Task: estimate the DFT-LDA result for a neutral B interstitial (B<sub>i</sub>) in InB<sub>3</sub>N<sub>4</sub> (P3m1) (32-atom cell, μ<sub>i</sub> = μ<sub>i</sub>(pure element)) (remark: doubtful: it includes the strain energy of another functional's geometry).
Answer: formation energy -0.08 eV

Q: What does PET-MAD-S 1.6 (machine-learned potential) give for neutral antisite Pt on the Ru sublattice (PtRu) in PtRh<sub>2</sub>Ru (I-4m2) (32-atom cell, μ<sub>i</sub> = μ<sub>i</sub>(pure element))?
A: The formation energy is -0.37 eV.

Task: estimate the DFT-LDA result for the neutral Te vacancy (VTe) (site 1 of 3) in ordered PbSe<sub>0.375</sub>Te<sub>0.625</sub> (Pmm2) (32-atom cell, μ<sub>i</sub> = μ<sub>i</sub>(pure element)) (remark: doubtful: it includes the strain energy of another functional's geometry).
Answer: formation energy 2.29 eV

Q: What does HSE06 hybrid DFT give for the neutral C vacancy (VC) (site 2 of 2) in Ti<sub>6</sub>HfSiC<sub>4</sub> (P-6m2) (48-atom cell, μ<sub>i</sub> = μ<sub>i</sub>(pure element)) (remark: doubtful: it includes the strain energy of another functional's geometry)?
A: The formation energy is 2.41 eV.

Q: What does r²SCAN+rVV10 give for the neutral Ca vacancy (VCa) (next to 10 Ag and 8 Zn) in Zn<sub>5</sub>Ag<sub>5</sub>Ca<sub>2</sub> (Pmmm) (24-atom cell, μ<sub>i</sub> = μ<sub>i</sub>(pure element))?
A: The formation energy is 2.79 eV.

Q: What does r²SCAN+SOC give for the neutral Sb vacancy (VSb) in Bi<sub>2</sub>Pd<sub>4</sub>Hf<sub>3</sub>Sb<sub>2</sub> (Fmm2) (33-atom cell, μ<sub>i</sub> = μ<sub>i</sub>(pure element)) (remark: doubtful: it includes the strain energy of another functional's geometry)?
A: The formation energy is 4.27 eV.

Task: estimate the SevenNet-l3i5+D3(BJ) (machine-learned potential) result for the neutral I vacancy (VI) in PbLa<sub>2</sub>I<sub>2</sub> (P-3m1) (35-atom cell, μ<sub>i</sub> = μ<sub>i</sub>(pure element)).
Answer: formation energy 3.24 eV

Q: What does r²SCAN+SOC give for the neutral Ba vacancy (VBa) in ZnSnBaSb<sub>2</sub> (Cc) (30-atom cell, μ<sub>i</sub> = μ<sub>i</sub>(pure element)) (remark: doubtful: it includes the strain energy of another functional's geometry)?
A: The formation energy is 3.16 eV.